Boltzmann transport at a constant relaxation time (r2SCAN's bands fitted to HSE06's, with spin-orbit coupling) run on BaSnSb2 [I-42d], temperature: 300, bands: hse06, doping: 20 finished: Seebeck coefficient at 300 K and an electron concentration of 10²⁰ cm⁻³ in the constant relaxation time approximation = -83 μV/K, electron m*_cond at n = 10²⁰ cm⁻³ and 300 K = 0.41 m_e, Fermi surface complexity factor at 300 K for an electron concentration of 10²⁰ cm⁻³ = 2.9, Seebeck coefficient at 300 K and a hole concentration of 10²⁰ cm⁻³ in the constant relaxation time approximation = 35 μV/K, hole conductivity effective mass m*c (p = 10²⁰ cm⁻³, T = 300 K) = 0.29 m_e, complexity factor (p-type, 10²⁰ carriers/cm³, 300 K) = 0.8